1. Mo(110)-(2×1) with 0.5 ML of O in threefold hollow sites, surface O atom (bonded to 3 Mo, and to Mo of the adsorbate; level with the adsorbate-free surface's top heavy atom; one of 2 alike) beside reacted MoOCl4 (split into Cl3MoO (on Mo and O) and Cl (on Mo)), coverage 0.89 × 10¹⁴ cm⁻²: r2SCAN on r2SCAN+rVV10 geometries (remark: other products may be lower) net Bader charge of the oxygen atom in the ground state -1.16 e, Bader charge of O with the core hole (hole charge included) -0.79 e, CLS_max − CLS_min for O 1s over like atoms (initial state) 0.34 eV
2. gaseous IrOBr2, name: dibromooxoiridium: ωB97M-V without VV10//ωB97X-D3(BJ) (remark: not checked against measurements) mean electronic polarisability at zero frequency 12.8 Å³
3. gaseous B2H6, name: diborane: PBE0-D3(BJ)//ωB97X-D3(BJ) (remark: not checked against measurements; the ion is at best metastable) adiabatic EA (anion rearranges during geometry optimization) -0.12 eV, vertical photodetachment energy of the anion in its rearranged form 3.01 eV
4. clean AlAs(110), band of the umbrella of CH3 bonded to C (3 modes per cell) at the reacting site after the step AsH2C(CH3)3(g) → AsHC(CH3)3* + H* (at two bonded surface atoms (bare Al and bare As)), 1.4 nm² cell: r2SCAN+rVV10 (remark: the product may have lower forms) intensity-weighted band centre (harmonic) 1379 cm⁻¹, harmonic vibrational frequency upon H-to-D isotopic substitution 1046 cm⁻¹
5. gaseous TiOCl2, name: dichlorooxotitanium: ωB97M-V//ωB97X-D3(BJ) Ti-centred 3d character of the orbital holding the additional electron in the structurally relaxed anion 78 %, Ti-centred 4s character of the orbital holding the additional electron in the structurally relaxed anion 15 %, √⟨r²⟩ of the excess-electron orbital at the anion's equilibrium structure 1.3 Å
6. bare Ni(111), removal of one surface atom as Ni(g), 0.62 nm² cell: r2SCAN+rVV10 (remark: not checked against measurements; an upper bound) lowest-energy removal cost among the sites examined, any ligands taken off the surface 6.13 eV
7. clean W(110), reaction nPrCOOH → C4H7O* + O* + H* (in which further bonds part too; nPrCOOH = butanoic acid), 1.13 nm² slab cell, gas phase at 10 Pa: transition-state theory on rev-vdW-DF2//r2SCAN+rVV10 (remark: this method missed its lab check on sticking probabilities; the adsorbed molecule has a nearly broken bond; with estimated vibrations) Arrhenius activation energy for reaction from the adsorbed state (250 °C) 0.46 eV, decadic logarithm of the rate coefficient in s⁻¹ for reaction out of the adsorbed state at 250 °C 8.9
8. NiSi (#62), Ti solute, Δμ_i ≤ 0 and vacancy E_f ≥ 0 as the only bounds on the rich limits, no limits from other compounds: PBEsol on r2SCAN geometries (remark: not checked against measurements) Ni-rich equilibrium activation enthalpy of interstitial diffusion, with its most stable site as the zero of energy 4.49 eV, Si-rich equilibrium activation enthalpy of interstitial diffusion, with its most stable site as the zero of energy 3.81 eV